Relaxed structures from a DFT study of O on As's site at the coherent twin boundary on (111) in GaAs (F-43m); a rotation twin

They can include metastable forms, forms that only their symmetry keeps from distorting, and reference structures, such as a clean host or a free molecule. Many lattices were held, and may come from another functional. Learned potentials proposed many of the starting structures, and made any amorphous part.

A periodic cell with the fault and a point defect at one site (119 As, 120 Ga and 1 O atoms, charge +1), relaxed in r2SCAN:
240
Lattice="12.0318 -6.9465 0 0 13.8931 0 0 0 32.7749" pbc="T T T"
As 10.013 -3.485 2.449
As 3.995 -0.009 2.45
As 1.99 3.464 2.45
As 12.016 6.937 2.446
As 1.989 10.414 2.45
As 8.007 -0.009 2.451
As 12.025 -0.015 2.455
As 6.001 3.464 2.451
As 10.003 3.458 2.455
As 3.996 6.938 2.451
As 7.996 6.933 2.455
As 6 10.421 2.455
Ga 12.019 -4.644 3.267
Ga 6.001 -1.154 3.28
Ga 10.014 -1.169 3.261
Ga 3.995 2.306 3.255
Ga 7.996 2.299 3.28
Ga 12.015 2.303 3.259
Ga 2.001 5.774 3.28
Ga 5.989 5.774 3.28
Ga 10.008 5.778 3.256
Ga 3.995 9.256 3.261
Ga 8.003 9.253 3.259
Ga 1.988 12.73 3.268
As 12.016 -4.645 5.73
As 10.007 -1.171 5.719
As 5.993 -1.148 5.748
As 3.984 2.3 5.721
As 7.98 2.294 5.749
As 12.011 2.298 5.716
As 2.003 5.763 5.749
As 5.977 5.763 5.75
As 10.005 5.777 5.712
As 3.99 9.251 5.719
As 7.995 9.252 5.716
As 1.985 12.728 5.73
Ga 7.999 -2.324 6.537
Ga 12.011 -2.326 6.543
Ga 10.002 1.145 6.537
Ga 8.003 4.62 6.533
Ga 12.009 4.615 6.528
Ga 1.987 8.089 6.537
Ga 5.992 8.089 6.538
Ga 10.001 8.093 6.528
Ga 3.992 11.565 6.543
Ga 1.995 1.152 6.556
Ga 5.958 1.166 6.609
Ga 3.988 4.576 6.609
As 8.002 -2.327 9.008
As 12.019 -2.329 9.014
As 1.97 1.137 9.045
As 9.996 1.139 9.011
As 8.011 4.625 9.006
As 12 4.605 8.999
As 1.985 8.093 9.008
As 5.984 8.086 9.012
As 9.987 8.09 8.999
As 3.993 11.573 9.014
As 5.924 1.18 9.127
As 3.984 4.538 9.128
Ga 11.985 -4.652 9.812
Ga 6.007 -1.165 9.829
Ga 10.011 -1.177 9.822
Ga 7.991 2.314 9.806
Ga 12.007 2.296 9.823
Ga 1.995 5.784 9.829
Ga 6 5.763 9.807
Ga 10.013 5.781 9.824
Ga 3.986 9.258 9.823
Ga 7.991 9.25 9.823
Ga 1.965 12.705 9.812
Ga 3.882 2.241 10.124
O 3.612 2.087 12.122
As 8.016 -4.578 12.277
As 10.03 -1.155 12.277
As 1.989 -1.129 12.258
As 5.945 -1.046 12.273
As 0.016 2.287 12.257
As 8.072 2.289 12.267
As 2.066 5.671 12.273
As 6.018 5.845 12.267
As 10.017 5.783 12.279
As 0.043 9.231 12.277
As 4.015 9.263 12.277
Ga 3.901 0.262 12.938
Ga 2.176 3.248 12.939
Ga 10.056 -3.462 13.102
Ga 5.985 -3.406 13.101
Ga 8.013 -0.022 13.118
Ga 10.085 3.471 13.116
Ga 0.043 6.886 13.101
Ga 3.987 6.95 13.118
Ga 12.014 6.936 13.097
Ga 8.048 6.999 13.116
Ga 2.031 10.44 13.102
Ga 6.393 3.69 13.252
As 4.013 0.091 15.437
As 2.085 3.43 15.437
As 10.054 -3.469 15.548
As 6.033 -3.447 15.546
As 0.032 6.947 15.546
As 2.023 10.441 15.548
As 0.019 0.01 15.551
As 8.045 0.002 15.56
As 6.036 3.484 15.609
As 10.058 3.476 15.562
As 4.025 6.965 15.56
As 8.039 6.972 15.562
Ga 4.027 -2.255 16.305
Ga 0.061 4.614 16.305
Ga 10.055 -5.778 16.383
Ga 8.048 -2.313 16.378
Ga 6.031 1.138 16.365
Ga 2.026 1.169 16.378
Ga 10.054 1.156 16.377
Ga 4.002 4.653 16.366
Ga 8.078 4.663 16.395
Ga 2.021 8.125 16.378
Ga 6.028 8.129 16.377
Ga 0.024 11.596 16.383
As 10.043 -5.779 18.832
As 4.026 -2.277 18.777
As 8.041 -2.31 18.826
As 2.02 1.166 18.825
As 6.025 1.165 18.816
As 10.048 1.16 18.825
As 0.042 4.625 18.777
As 4.022 4.634 18.817
As 8.039 4.641 18.839
As 2.02 8.118 18.826
As 6.029 8.121 18.825
As 0.017 11.586 18.832
Ga 6.031 -1.15 19.64
Ga 10.061 -1.164 19.623
Ga 2.025 -1.148 19.645
Ga 0.018 2.326 19.645
Ga 4.022 2.321 19.647
Ga 8.037 2.315 19.641
Ga 2.02 5.797 19.64
Ga 6.024 5.802 19.641
Ga 4.023 9.295 19.623
Ga 8.037 -4.623 19.651
Ga 10.048 5.801 19.655
Ga 0.015 9.271 19.652
As 8.032 -4.625 22.101
As 2.019 -1.152 22.096
As 6.027 -1.152 22.092
As 10.047 -1.159 22.081
As 0.013 2.323 22.096
As 4.022 2.321 22.097
As 8.032 2.319 22.093
As 2.016 5.794 22.092
As 6.025 5.795 22.093
As 10.037 5.794 22.104
As 0.011 9.267 22.101
As 4.021 9.279 22.081
Ga 6.024 -3.467 22.923
Ga 10.038 -3.469 22.924
Ga 0.013 0.006 22.923
Ga 4.022 0.005 22.925
Ga 8.037 0 22.912
Ga 2.016 3.479 22.925
Ga 6.026 3.478 22.923
Ga 10.036 3.476 22.925
Ga 0.011 6.949 22.923
Ga 4.019 6.959 22.912
Ga 8.029 6.952 22.925
Ga 2.016 10.426 22.924
As 6.02 -3.471 25.391
As 10.031 -3.472 25.392
As 0.006 0.002 25.391
As 4.016 0.002 25.393
As 8.029 0 25.383
As 2.011 3.476 25.393
As 6.022 3.476 25.391
As 10.031 3.474 25.393
As 0.005 6.947 25.391
As 8.025 6.948 25.392
As 4.015 6.951 25.383
As 2.01 10.422 25.392
Ga 8.025 -4.629 26.213
Ga 2.01 -1.156 26.215
Ga 6.023 -1.156 26.212
Ga 10.031 -1.157 26.214
Ga 0.005 2.317 26.215
Ga 4.016 2.317 26.214
Ga 8.026 2.314 26.212
Ga 2.011 5.792 26.212
Ga 6.018 5.792 26.212
Ga 10.031 5.79 26.213
Ga 0.005 9.263 26.214
Ga 4.015 9.264 26.214
As 12.03 -4.633 28.67
As 6.016 -1.159 28.668
As 10.025 -1.16 28.669
As 4.01 2.314 28.669
As 8.02 2.312 28.669
As 12.03 2.313 28.669
As 2.005 5.788 28.668
As 6.013 5.788 28.669
As 10.025 5.787 28.669
As 4.009 9.26 28.669
As 8.019 9.261 28.669
As 2.003 12.733 28.67
Ga 8.02 -2.318 29.488
Ga 2.004 1.156 29.487
Ga 6.014 1.156 29.487
Ga 10.026 1.155 29.489
Ga -0.001 4.629 29.486
Ga 4.009 4.629 29.487
Ga 8.018 4.628 29.485
Ga 12.029 4.628 29.489
Ga 2.004 8.102 29.489
Ga 6.014 8.104 29.49
Ga 10.023 8.102 29.489
Ga 4.009 11.576 29.486
As 8.014 -2.32 31.948
As 12.025 -2.321 31.945
As 10.021 1.15 31.949
As 1.998 1.153 31.946
As 6.008 1.153 31.946
As 4.003 4.626 31.946
As 8.012 4.625 31.945
As 12.02 4.624 31.949
As 1.998 8.1 31.948
As 6.007 8.103 31.95
As 10.015 8.097 31.949
As 4.002 11.573 31.945
Ga 10.02 -3.48 32.764
Ga 4.003 -0.005 32.763
Ga 8.013 -0.005 32.764
Ga 12.028 -0.008 32.768
Ga 1.997 3.468 32.763
Ga 6.008 3.468 32.763
Ga 10.014 3.464 32.767
Ga 4.003 6.941 32.764
Ga 8.008 6.939 32.768
Ga 12.023 6.941 32.761
Ga 1.996 10.416 32.764
Ga 6.007 10.42 32.768

A periodic cell with the fault and a point defect at one site (119 As, 120 Ga and 1 O atoms, charge +1), relaxed in r2SCAN:
240
Lattice="12.0318 -6.9465 0 0 13.8931 0 0 0 32.7749" pbc="T T T"
Ga 10.043 -3.455 0.002
Ga 4.019 -0.022 0.002
Ga 8.022 0 0.002
Ga 1.99 3.491 0.002
Ga 10.004 3.478 0.002
Ga 4.011 6.947 0.002
Ga 8.014 6.925 0.002
Ga 2.029 10.425 0.002
As 10.085 -3.591 2.45
As 6.001 -3.464 2.443
As 3.88 0.009 2.45
As 1.948 3.355 2.45
As 6.033 3.483 2.443
As 10.1 3.583 2.45
As 0.001 6.928 2.443
As 8.153 6.955 2.45
As 1.933 10.529 2.45
As 8.022 0.001 2.454
As 4.012 6.947 2.454
O 0 0 2.905
Ga 8.014 -4.626 3.256
Ga 10.046 -1.221 3.263
Ga 5.953 -1.141 3.263
Ga 1.725 -0.995 3.283
Ga 0.001 1.991 3.283
Ga 4.02 2.321 3.257
Ga 8.068 2.363 3.263
Ga 1.989 5.725 3.263
Ga 6.081 5.805 3.263
Ga 10.308 5.951 3.283
Ga 0.001 9.253 3.256
Ga 3.966 9.31 3.263
As 8.026 -4.633 5.71
As 10.024 -1.169 5.709
As 1.967 -1.135 5.719
As 6.008 -1.149 5.708
As 0.001 2.271 5.719
As 4.008 2.314 5.71
As 8.034 2.319 5.709
As 2.009 5.777 5.708
As 6.025 5.798 5.709
As 10.066 5.812 5.719
As 0.001 9.267 5.71
As 4 9.266 5.709
Ga 3.999 -2.307 6.511
Ga 8.014 -2.32 6.534
Ga 6.017 1.168 6.534
Ga 10.037 1.154 6.534
Ga 0.001 4.616 6.511
Ga 4.02 4.626 6.534
Ga 8.035 4.639 6.511
Ga 1.998 8.1 6.534
Ga 6.018 8.115 6.535
Ga 10.023 -5.786 6.579
Ga 2.011 1.161 6.579
Ga 0.001 11.573 6.579
As 10.023 -5.786 9.031
As 4.001 -2.309 8.984
As 8.016 -2.314 8.999
As 2.01 1.16 9.031
As 6.021 1.163 8.999
As 10.029 1.152 8.999
As 0.001 4.619 8.984
As 4.017 4.632 8.999
As 8.033 4.637 8.984
As 2.004 8.099 8.999
As 6.013 8.109 8.999
As 0.001 11.573 9.031
Ga 8.012 -4.625 9.832
Ga 2.007 -1.159 9.838
Ga 6.009 -1.155 9.816
Ga 10.028 -1.165 9.816
Ga 0 2.317 9.838
Ga 4.02 2.321 9.832
Ga 8.027 2.32 9.816
Ga 2.004 5.782 9.816
Ga 6.023 5.791 9.816
Ga 10.025 5.788 9.838
Ga 0 9.251 9.832
Ga 4.005 9.267 9.816
As 8.018 -4.629 12.281
As 2.008 -1.158 12.286
As 6.014 -1.157 12.269
As 10.029 -1.16 12.269
As 0.001 2.318 12.286
As 4.015 2.318 12.281
As 8.024 2.318 12.269
As 2.005 5.786 12.269
As 6.02 5.789 12.269
As 10.026 5.788 12.286
As 0.001 9.258 12.281
As 4.01 9.265 12.269
Ga 6.013 -3.471 13.094
Ga 10.025 -3.472 13.097
Ga 0.001 0 13.099
Ga 4.013 0.001 13.097
Ga 8.022 0 13.084
Ga 2.008 3.475 13.097
Ga 6.02 3.475 13.094
Ga 10.027 3.471 13.097
Ga 0.001 6.942 13.094
Ga 4.011 6.947 13.084
Ga 8.019 6.948 13.097
Ga 2.006 10.417 13.097
As 6.014 -3.472 15.549
As 8.022 0 15.541
As 6.018 3.474 15.548
As 0.001 6.945 15.548
As 4.011 6.947 15.541
As 10.026 -3.472 15.551
As 0.001 0 15.552
As 4.012 0.001 15.551
As 2.007 3.474 15.551
As 10.027 3.472 15.551
As 8.021 6.947 15.551
As 2.006 10.419 15.551
Ga 10.026 -5.788 16.367
Ga 4.01 -2.315 16.367
Ga 8.02 -2.314 16.364
Ga 2.006 1.158 16.367
Ga 6.018 1.158 16.364
Ga 10.026 1.156 16.364
Ga 0 4.63 16.367
Ga 4.012 4.633 16.364
Ga 8.022 4.631 16.367
Ga 2.006 8.102 16.364
Ga 6.014 8.105 16.364
Ga 0 11.577 16.367
As 10.026 -5.789 18.823
As 4.011 -2.316 18.823
As 8.021 -2.314 18.821
As 2.006 1.158 18.823
As 6.017 1.158 18.82
As 10.026 1.157 18.82
As 0 4.631 18.823
As 4.011 4.632 18.82
As 8.021 4.631 18.823
As 2.006 8.104 18.82
As 6.015 8.104 18.821
As 0 11.577 18.823
Ga 8.02 -4.63 19.635
Ga 2.005 -1.158 19.637
Ga 6.016 -1.157 19.637
Ga 10.026 -1.158 19.637
Ga 0 2.316 19.637
Ga 4.011 2.316 19.635
Ga 8.021 2.315 19.637
Ga 2.005 5.789 19.637
Ga 6.015 5.789 19.637
Ga 10.026 5.788 19.637
Ga 0 9.261 19.635
Ga 4.01 9.262 19.637
As 8.02 -4.63 22.093
As 2.006 -1.158 22.094
As 6.016 -1.158 22.094
As 10.026 -1.157 22.094
As 0 2.317 22.094
As 4.011 2.316 22.093
As 8.02 2.315 22.094
As 2.005 5.79 22.094
As 6.015 5.789 22.094
As 10.025 5.788 22.094
As 0 9.261 22.093
As 4.011 9.262 22.094
Ga 6.015 -3.473 22.914
Ga 10.024 -3.472 22.912
Ga -0.001 0 22.909
Ga 4.011 0.001 22.912
Ga 8.02 0 22.914
Ga 2.006 3.474 22.912
Ga 6.016 3.474 22.914
Ga 10.025 3.471 22.912
Ga -0.001 6.946 22.914
Ga 4.01 6.946 22.914
Ga 8.019 6.947 22.912
Ga 2.005 10.418 22.912
As 6.014 -3.472 25.388
As 10.024 -3.47 25.386
As 0 0 25.382
As 4.015 0.001 25.386
As 8.021 0 25.388
As 2.008 3.477 25.386
As 6.017 3.474 25.389
As 10.025 3.47 25.386
As 0 6.945 25.389
As 4.011 6.947 25.388
As 8.017 6.947 25.386
As 2.007 10.416 25.386
Ga 8.021 -4.63 26.199
Ga 2.008 -1.159 26.188
Ga 6.019 -1.158 26.207
Ga 10.026 -1.155 26.207
Ga 0 2.318 26.188
Ga 4.012 2.317 26.199
Ga 8.02 2.314 26.207
Ga 2.007 5.792 26.207
Ga 6.013 5.789 26.207
Ga 10.025 5.788 26.188
Ga 0 9.261 26.199
Ga 4.013 9.26 26.207
As 2.013 -1.162 28.649
As 0 2.325 28.648
As 10.019 5.784 28.648
As 8.012 -4.625 28.662
As 6.021 -1.16 28.667
As 10.026 -1.152 28.668
As 4.02 2.321 28.662
As 8.017 2.312 28.668
As 2.006 5.794 28.668
As 6.011 5.787 28.667
As 0 9.251 28.662
As 4.015 9.259 28.668
Ga 10.024 -5.787 29.43
Ga 2.008 1.159 29.43
Ga 0 11.575 29.43
Ga 4.018 -2.319 29.475
Ga 8.028 -2.313 29.491
Ga 6.015 1.151 29.491
Ga 10.022 1.163 29.491
Ga 0 4.639 29.475
Ga 4.004 4.634 29.491
Ga 8.015 4.627 29.475
Ga 2.011 8.109 29.491
Ga 6.018 8.098 29.491
As 9.986 -5.765 31.918
As 4.019 -2.32 31.934
As 2.046 1.181 31.918
As 0 4.641 31.934
As 8.013 4.627 31.934
As 0 11.531 31.918
As 8.028 -2.317 31.953
As 6.012 1.153 31.953
As 10.025 1.164 31.953
As 4.005 4.63 31.953
As 2.007 8.111 31.953
As 6.02 8.1 31.953
Ga 0 0 32.329
Ga 6.022 -3.476 32.767
Ga 6.011 3.47 32.767
Ga 0.001 6.953 32.767

A periodic cell with the fault and a point defect at one site (119 As, 120 Ga and 1 O atoms, charge +1), relaxed in r2SCAN:
240
Lattice="12.0318 -6.9465 0 0 13.8931 0 0 0 32.7749" pbc="T T T"
Ga 0.126 0.073 0.288
O 0.401 0.232 2.285
As 10.095 -3.588 2.434
As 8.023 -0.055 2.438
As 3.992 0.026 2.416
As 12.022 -0.004 2.435
As 2.018 3.445 2.416
As 10.019 3.415 2.426
As 6.022 3.477 2.437
As 3.963 6.976 2.438
As 7.967 6.97 2.426
As 6.008 10.413 2.435
As 1.94 10.536 2.434
Ga 1.833 -0.933 3.102
Ga 0.108 2.055 3.102
Ga 8.026 -4.613 3.276
Ga 5.982 -1.173 3.262
Ga 10.053 -1.227 3.262
Ga 4.025 2.324 3.255
Ga 7.99 2.261 3.276
Ga 1.975 5.767 3.262
Ga 5.953 5.789 3.276
Ga 0.018 9.257 3.276
Ga 3.964 9.32 3.262
Ga 9.643 5.568 3.413
As 12.026 -4.723 5.599
As 1.923 12.777 5.599
As 5.985 -1.165 5.706
As 10.005 -1.186 5.705
As 3.988 2.303 5.707
As 8 2.289 5.721
As 12.013 2.296 5.716
As 1.984 5.766 5.706
As 5.982 5.784 5.72
As 3.975 9.258 5.705
As 7.994 9.256 5.716
As 10.004 5.776 5.766
Ga 10.008 -5.771 6.531
Ga 12.012 -2.377 6.47
Ga 7.99 -2.324 6.541
Ga 1.982 1.144 6.545
Ga 5.984 1.145 6.545
Ga 10.011 1.132 6.542
Ga 3.983 4.61 6.545
Ga 1.982 8.082 6.541
Ga 5.986 8.104 6.542
Ga 0.006 11.553 6.531
Ga 3.947 11.591 6.47
Ga 7.962 4.597 6.559
As 12.013 -2.353 8.955
As 7.995 -2.324 9.001
As 1.988 1.148 9.004
As 5.996 1.148 9.005
As 10.012 1.14 9.004
As 3.992 4.619 9.005
As 8 4.619 9.016
As 12.018 4.623 8.994
As 1.985 8.086 9.001
As 5.993 8.101 9.004
As 10.013 8.097 8.994
As 3.969 11.58 8.955
Ga 12.017 -4.644 9.829
Ga 5.98 -1.171 9.812
Ga 10.016 -1.183 9.81
Ga 3.994 2.306 9.831
Ga 8.005 2.296 9.83
Ga 12.016 2.304 9.823
Ga 1.975 5.765 9.812
Ga 5.991 5.785 9.83
Ga 10.012 5.781 9.82
Ga 3.984 9.266 9.81
Ga 8.003 9.254 9.823
Ga 1.986 12.729 9.829
As 12.019 -4.639 12.279
As 5.996 -1.169 12.266
As 10.017 -1.17 12.265
As 3.997 2.308 12.281
As 8.008 2.307 12.28
As 12.019 2.309 12.274
As 1.985 5.777 12.266
As 6.002 5.782 12.28
As 10.014 5.782 12.273
As 3.995 9.261 12.265
As 8.009 9.255 12.274
As 1.992 12.728 12.279
Ga 10.014 -3.481 13.098
Ga 3.998 -0.008 13.1
Ga 8.007 -0.014 13.086
Ga 12.017 -0.008 13.095
Ga 1.992 3.467 13.1
Ga 6.002 3.466 13.1
Ga 10.015 3.466 13.097
Ga 3.991 6.942 13.086
Ga 8.009 6.94 13.097
Ga 12.019 6.939 13.098
Ga 1.992 10.413 13.098
Ga 6.001 10.412 13.094
As 8.013 -0.007 15.545
As 4 6.943 15.545
As 10.018 -3.477 15.553
As 4.003 -0.005 15.554
As 12.023 -0.004 15.55
As 1.997 3.47 15.554
As 6.008 3.469 15.555
As 10.019 3.469 15.552
As 8.013 6.942 15.552
As 12.023 6.942 15.553
As 1.997 10.415 15.553
As 6.008 10.415 15.55
Ga 8.013 -2.32 16.373
Ga 12.023 -2.319 16.373
Ga 1.998 1.153 16.373
Ga 6.01 1.152 16.373
Ga 10.017 1.152 16.37
Ga 4.002 4.629 16.373
Ga 8.014 4.627 16.373
Ga 12.024 4.627 16.373
Ga 1.997 8.1 16.373
Ga 6.006 8.099 16.37
Ga 10.019 8.1 16.373
Ga 4.003 11.572 16.373
As 8.018 -2.316 18.831
As 12.028 -2.317 18.83
As 2.002 1.156 18.83
As 6.014 1.155 18.831
As 10.023 1.155 18.828
As 4.007 4.631 18.831
As 8.018 4.629 18.83
As 12.029 4.629 18.83
As 2.003 8.102 18.831
As 6.012 8.102 18.828
As 10.024 8.103 18.83
As 4.008 11.575 18.83
Ga 12.029 -4.632 19.648
Ga 4.008 2.314 19.646
Ga 8.019 2.315 19.65
Ga 12.029 2.314 19.646
Ga 6.014 5.788 19.65
Ga 10.024 5.787 19.648
Ga 8.018 9.26 19.646
Ga 2.003 12.733 19.648
Ga 6.013 -1.161 19.652
Ga 10.025 -1.159 19.651
Ga 2.001 5.788 19.652
Ga 4.009 9.261 19.651
As 8.026 -4.63 22.104
As 2.008 -1.157 22.106
As 6.018 -1.159 22.11
As 10.032 -1.155 22.109
As 0.003 2.317 22.106
As 4.012 2.316 22.105
As 8.025 2.318 22.107
As 2.005 5.791 22.11
As 6.02 5.79 22.107
As 10.03 5.791 22.105
As 0.003 9.266 22.104
As 4.015 9.265 22.109
Ga 6.025 -3.475 22.936
Ga 10.03 -3.472 22.93
Ga 0.003 0.002 22.926
Ga 4.013 0.001 22.93
Ga 8.024 0.001 22.926
Ga 2.008 3.474 22.93
Ga 6.017 3.474 22.928
Ga 10.032 3.477 22.93
Ga 4.013 6.948 22.926
Ga 8.027 6.949 22.93
Ga 0.003 6.955 22.936
Ga 2.008 10.422 22.93
As 6.039 -3.477 25.414
As 10.038 -3.467 25.405
As 0.01 0.005 25.401
As 4.018 0.002 25.405
As 8.03 0.004 25.398
As 2.011 3.478 25.405
As 6.019 3.475 25.402
As 10.037 3.483 25.405
As 0.009 6.968 25.414
As 4.019 6.951 25.398
As 8.035 6.951 25.405
As 2.017 10.426 25.405
Ga 8.049 -4.634 26.244
Ga 2.012 -1.153 26.222
Ga 6.027 -1.156 26.216
Ga 10.038 -1.148 26.217
Ga 0.008 2.318 26.222
Ga 4.014 2.317 26.225
Ga 8.031 2.321 26.211
Ga 2.013 5.797 26.216
Ga 6.026 5.794 26.211
Ga 10.041 5.797 26.224
Ga 0.011 9.287 26.244
Ga 4.025 9.267 26.217
As 8.068 -4.64 28.716
As 6.033 -1.155 28.673
As 2.02 -1.149 28.686
As 10.043 -1.145 28.675
As 0.015 2.324 28.686
As 4.016 2.319 28.689
As 8.037 2.323 28.667
As 2.017 5.802 28.673
As 6.031 5.798 28.667
As 10.044 5.799 28.691
As 0.016 9.307 28.716
As 4.03 9.269 28.674
Ga 4.029 -2.31 29.49
Ga 8.042 -2.31 29.487
Ga 2.006 1.158 29.504
Ga 6.035 1.164 29.477
Ga 10.044 1.173 29.487
Ga 0.014 4.644 29.49
Ga 4.026 4.644 29.477
Ga 8.033 4.637 29.477
Ga 2.021 8.119 29.487
Ga 6.038 8.112 29.487
Ga 10.084 -5.804 29.558
Ga 0.016 11.635 29.558
As 4.019 -2.307 31.947
As 8.038 -2.306 31.945
As 6.05 1.168 31.934
As 10.05 1.174 31.947
As 0.012 4.634 31.947
As 8.029 4.635 31.936
As 4.037 4.655 31.934
As 2.022 8.114 31.945
As 6.042 8.117 31.947
As 2.036 1.176 31.98
As 10.116 -5.813 32.063
As 0.024 11.668 32.063
Ga 4.052 0.017 32.744
Ga 2.041 3.5 32.744
Ga 10.039 3.498 32.738
Ga 8.049 6.945 32.738
Ga 6.029 -3.459 32.753
Ga 10.032 -3.47 32.764
Ga 8.046 0.009 32.758
Ga 6.025 3.479 32.754
Ga 0.019 6.95 32.753
Ga 4.031 6.963 32.758
Ga 2.012 10.423 32.764
